Computed values

According to HSE12s, Ni2AuCuSn4 in P-31m has a DOS within ~0.4 eV of E_F of 0.320 states/eV per atom.

According to DFT-PBEsol, NbMo2Mn6Si3 in C2/m has a DOS within ~0.4 eV of E_F of 0.754 states/eV per atom.

According to PBEsol+SOC, Sc4ZrTaCo6 in I4/mmm has a DOS within ~0.4 eV of E_F of 0.751 states/eV per atom, a largest single-site spin moment (m_max) of 0.682 Bohr magnetons and a largest absolute orbital contribution to an atom's magnetic moment of 0.038 Bohr magnetons.

According to DFT-PBEsol, Co5Cu2Ti7 in P4/mmm (cell parameters taken from Co5Cu2Al7) has a DOS within ~0.4 eV of E_F of 1.123 states/eV per atom.

At the DFT-r2SCAN level, ordered NbSe0.75S1.25 in Cm (Cm site ordering, fraction of unlike pairs = 50%) shows a DOS within ~0.4 eV of E_F of 0.521 states/eV per atom.

At the SCAN level, TaZr3SnO10 in R3m shows a DOS within ~0.4 eV of E_F of 0.131 states/eV per atom.

According to DFT-r2SCAN, Lu6TaO12 in R-3 (cell parameters taken from Sc6TaO12) has a DOS within ~0.4 eV of E_F of 0.403 states/eV per atom.

At the DFT-PBEsol level, Ir12Co2Ru in I4/m shows a DOS within ~0.4 eV of E_F of 1.050 states/eV per atom, a spin polarisation in the vicinity of the Fermi level of -2.34 % and a largest single-site spin moment (m_max) of 1.086 Bohr magnetons.

According to DFT-r2SCAN, ordered TiW0.5Mo0.5Co4 in P3m1 (under +1.8% shear between [0001] and [1-100]) (remark: doubtful) has a DOS within ~0.4 eV of E_F of 1.089 states/eV per atom, a spin polarisation in the vicinity of the Fermi level of -35.17 %, a largest single-site spin moment (m_max) of 1.777 Bohr magnetons, an energy relative to the unstrained structure of 0.820 meV per atom and a σ_shear of 1.152 GPa.

At the vdW-DF-cx level, C20H20F6O4PS12 in P-1 (+1.5% uniaxial deformation along [010]) shows a DOS within ~0.4 eV of E_F of 0.069 states/eV per atom.

According to r²SCAN+SOC, Sb2AsTe in C2/m has a DOS within ~0.4 eV of E_F of 0.543 states/eV per atom.

At the DFT-r2SCAN level, ordered PdSe0.875S0.125 in P1 (1.5 GPa) (remark: doubtful: the average over energy may be far from the value at the Fermi level itself, and can even change the other way) shows a DOS within ~0.4 eV of E_F of 0.336 states/eV per atom.

According to MS-PBEl, Ba2CaCu2Tl2O8 in I4/mmm (+2.4% uniaxial strain along [100]) has a DOS within ~0.4 eV of E_F of 0.137 states/eV per atom.

According to DFT-HSE06, Ti6MoCu in Cmmm has a DOS within ~0.4 eV of E_F of 0.945 states/eV per atom.

At the DFT-PBEsol level, La4Sc4Ge4CN in Cmmm (uniaxial strain ∥ [100]: +2.4%, transverse dimensions constant) shows a DOS within ~0.4 eV of E_F of 0.509 states/eV per atom, an energy relative to the unstrained structure of 7.098 meV per atom and a σ (uniaxial, tension positive) of 4.381 GPa.

At the BEEF-vdW level, ScCoBC in Pmc2_1 shows a DOS within ~0.4 eV of E_F of 0.607 states/eV per atom.

According to WC, Ti2CN in P-3m1 (P-3m1 site ordering, fraction of unlike pairs = 100%) has a DOS within ~0.4 eV of E_F of 0.418 states/eV per atom.

At the DFT-PBEsol level, CoNiAl12 in P-1 (-1.2% uniaxial strain along [001]) shows a DOS within ~0.4 eV of E_F of 0.411 states/eV per atom, an energy relative to the unstrained structure of 0.619 meV per atom and a σ (uniaxial, tension positive) of -1.092 GPa.

According to DFT (LDA), TiNbAl6 in Cmmm has a DOS within ~0.4 eV of E_F of 0.331 states/eV per atom.

At the DFT-PBEsol level, Ru4SiGe in Pmn21 shows a DOS within ~0.4 eV of E_F of 0.829 states/eV per atom, a VRH shear modulus G of 107.9 GPa, a Young's modulus (Voigt–Reuss–Hill average) of 286.1 GPa, a Hill-averaged Poisson ratio of 0.325, a polycrystalline longitudinal sound velocity of 6.281 km/s and a v_t (polycrystal) of 3.195 km/s.

According to OFR2, Mo2NbSnS8 in Amm2 has a DOS within ~0.4 eV of E_F of 0.416 states/eV per atom.

According to DFT-r2SCAN, Pu2C3-type Y2C3 (uniaxial strain ∥ [110]: -3%, transverse dimensions constant) has a DOS within ~0.4 eV of E_F of 0.300 states/eV per atom, an energy relative to the unstrained structure of 7.311 meV per atom and a σ (uniaxial, tension positive) of -6.565 GPa.

According to DFT-r2SCAN, Pt5NiSi6 in C2/m has a DOS within ~0.4 eV of E_F of 0.331 states/eV per atom.

According to DFT-PBEsol, Sc4Ni6SnGe3 in Pm has a DOS within ~0.4 eV of E_F of 0.644 states/eV per atom.

At the DFT-PBEsol level, SrCoPdO6 in P-31m (uniaxial strain ∥ [0001]: +2%, transverse dimensions constant) (remark: doubtful: a missing or small moment may come from starting with too little spin, or none) shows a DOS within ~0.4 eV of E_F of 0.690 states/eV per atom and a spin polarisation in the vicinity of the Fermi level of -20.30 %.

At the rev-vdW-DF2 level, Si5Ge6C in Pm (at 1.5 GPa) shows a DOS within ~0.4 eV of E_F of 0.075 states/eV per atom.

According to DFT-PBEsol, Ni6CoSi7 in P4/mmm (-1% biaxial strain in the (100) plane) has a DOS within ~0.4 eV of E_F of 0.375 states/eV per atom, an energy relative to the unstrained structure of 0.910 meV per atom and a mean biaxial stress (tension positive) of -0.826 GPa.

At the DFT-PBEsol level, CuIrAl10 in Pmmm shows a DOS within ~0.4 eV of E_F of 0.340 states/eV per atom.

At the SOGGA11 level, paramontroseite VO2 (under biaxial strain of -1.6% in the (010) plane) shows a DOS within ~0.4 eV of E_F of 0.582 states/eV per atom, a spin polarisation in the vicinity of the Fermi level of 77.43 % and a largest single-site spin moment (m_max) of 0.979 Bohr magnetons.

At the DFT-PBEsol level, Ti4CoO8 in C2/m shows a DOS within ~0.4 eV of E_F of 0.572 states/eV per atom, a spin polarisation in the vicinity of the Fermi level of -52.33 % and a largest single-site spin moment (m_max) of 1.811 Bohr magnetons.

According to DFT (LDA), RuCo3Si8 in Cmmm has a DOS within ~0.4 eV of E_F of 0.412 states/eV per atom.

According to rev-vdW-DF2, NbW3S3Se5 in P3m1 (under biaxial strain of +2% in the (0001) plane) has a DOS within ~0.4 eV of E_F of 0.257 states/eV per atom, an energy relative to the unstrained structure of 10.83 meV per atom and a mean biaxial stress (tension positive) of 4.408 GPa.